compound  space group  theory  electronic DOS at the Fermi energy [per eV per atom]
monoclinic PtRhSe4 (platinum rhodium selenide)  C2/m, #12  r2SCAN+rVV10  0.24
tetragonal intermetallic NaBa2Ag2  P4/mbm, #127  r2SCAN meta-GGA  0.62
tetragonal intermetallic Sc5HfZn4  P4/mmm, #123  r2SCAN meta-GGA  0.82
trigonal Pd6S (palladium sulfide)  P-31c, #163  r2SCAN meta-GGA  0.57
trigonal intermetallic Sr2IrIn6  P-3m1, #164  r2SCAN meta-GGA  0.43
monoclinic Au5Ge2Te7  C2, #5  r2SCAN+rVV10  0.27
tetragonal intermetallic Mg2TiAl5  I4/mmm, #139  r2SCAN meta-GGA  0.37
tetragonal La2MgCu3Ge4 (lanthanum magnesium copper germanide)  P-4m2, #115  r2SCAN meta-GGA  0.30